Computed values

r2SCAN gives K₂AcSbSe₄ (P2/m) a frequency of the lowest Γ-point optical mode (negative values denote imaginary frequencies) of -72.34 1/cm, a mean electronic dielectric constant ε∞ of 6.402 and a mean long-wavelength refractive index of 2.530.
HSE06 predicts that Ga₃AlN₂As₂ (P3m1) has a frequency of the lowest Γ-point optical mode (negative values denote imaginary frequencies) of 51.17 1/cm.
SOGGA predicts that BSi2As (I-42d) (+0.5% biaxial strain in the (100) plane) has a frequency of the lowest Γ-point optical mode (negative values denote imaginary frequencies) of 139.7 1/cm.
PBEsol gives CdPbF₆ (R3̄) (with the lattice vectors of MgPbF₆) a frequency of the lowest Γ-point optical mode (negative values denote imaginary frequencies) of 84.79 1/cm.
PET-MAD-S 1.6 (machine-learned potential) predicts that Rb3NaH4Po4 (Imm2) has a frequency of the lowest Γ-point optical mode (negative values denote imaginary frequencies) of -159.4 1/cm.
HSE06+D3(BJ) predicts that NaTaOCl₄ (C2) (-2.4% (100) biaxial strain) has a frequency of the lowest Γ-point optical mode (negative values denote imaginary frequencies) of 39.03 1/cm.
PBEsol gives GaAlN2 (Pmmn) a frequency of the lowest Γ-point optical mode (negative values denote imaginary frequencies) of 151.6 1/cm, an average lattice thermal conductivity at 300 K of 17.34 W m⁻¹ K⁻¹ and a directionally averaged lattice thermal conductivity at 300 K without isotope scattering of 17.43 W m⁻¹ K⁻¹.
r2SCAN+D3(BJ) gives MnV₂S₆ (C2/m) (remark: doubtful) a frequency of the lowest Γ-point optical mode (negative values denote imaginary frequencies) of 108.4 1/cm.
rVV10 gives Hf₃PtS₃Se₅ (P3m1) (+1% (0001) biaxial strain) a frequency of the lowest Γ-point optical mode (negative values denote imaginary frequencies) of 16.51 1/cm.
PET-OMAD-S+D3(BJ) (machine-learned potential) predicts that Mg₃STe₂ (P3̄m1) (+1% (101̄0) biaxial strain) has a frequency of the lowest Γ-point optical mode (negative values denote imaginary frequencies) of 75.98 1/cm.
PBEsol+D3 gives CsH₂I (Pmmn) a frequency of the lowest Γ-point optical mode (negative values denote imaginary frequencies) of -166.1 1/cm.
HISS gives HfZr₂Pd (P4/mmm) a frequency of the lowest Γ-point optical mode (negative values denote imaginary frequencies) of 89.90 1/cm.
r2SCAN+rVV10 predicts that Ti₂GeSSe₅ (P3m1) has a frequency of the lowest Γ-point optical mode (negative values denote imaginary frequencies) of 22.99 1/cm.
MACE-MPA-0 (machine-learned potential) predicts that MnFeNiGa (F4̄3m) has a frequency of the lowest Γ-point optical mode (negative values denote imaginary frequencies) of 206.3 1/cm.
r2SCAN predicts that BaGaAlSe₄ (P4/nbm) (-0.75% (001) biaxial strain) has a frequency of the lowest Γ-point optical mode (negative values denote imaginary frequencies) of 34.30 1/cm.
PBEsol predicts that Na2ScBiS4 (P2/m) has a frequency of the lowest Γ-point optical mode (negative values denote imaginary frequencies) of 75.63 1/cm, a mean electronic dielectric constant ε∞ of 7.257 and a mean long-wavelength refractive index of 2.694.
PET-OMat-S (machine-learned potential) gives Ca₂CoO₃ (P3̄m1) (with the lattice vectors of Ca₂MnO₃) a frequency of the lowest Γ-point optical mode (negative values denote imaginary frequencies) of 114.1 1/cm.
MACE-MPA-0 (machine-learned potential) predicts that PdIn₂ (I4/mcm) has a frequency of the lowest Γ-point optical mode (negative values denote imaginary frequencies) of 65.78 1/cm.
PBEsol predicts that CoCrN2 (P63mc) has a frequency of the lowest Γ-point optical mode (negative values denote imaginary frequencies) of 89.80 1/cm.
SevenNet-0 (machine-learned potential) predicts that indium sesquitelluride (P2₁/m) has a frequency of the lowest Γ-point optical mode (negative values denote imaginary frequencies) of 19.55 1/cm.
r2SCAN predicts that Cs₂LiInF₆ (P3̄m1) has a frequency of the lowest Γ-point optical mode (negative values denote imaginary frequencies) of 44.20 1/cm, a mean electronic dielectric constant ε∞ of 2.185, a mean long-wavelength refractive index of 1.478 and an extraordinary minus ordinary refractive index of 0.010.
PBEsol gives Zr₂AlC (R3̄m) a frequency of the lowest Γ-point optical mode (negative values denote imaginary frequencies) of 174.1 1/cm.
PBEsol gives CsClF (I4/mmm) a frequency of the lowest Γ-point optical mode (negative values denote imaginary frequencies) of 36.03 1/cm, a mean electronic dielectric constant ε∞ of 2.812, a mean long-wavelength refractive index of 1.677 and an extraordinary minus ordinary refractive index of 0.427.
r2SCAN predicts that Ti₂Ge₅C₇ (R3m) (-2.4% (0001) biaxial strain) has a frequency of the lowest Γ-point optical mode (negative values denote imaginary frequencies) of 48.52 1/cm, a mean electronic dielectric constant ε∞ of 10.02 and a mean long-wavelength refractive index of 3.166.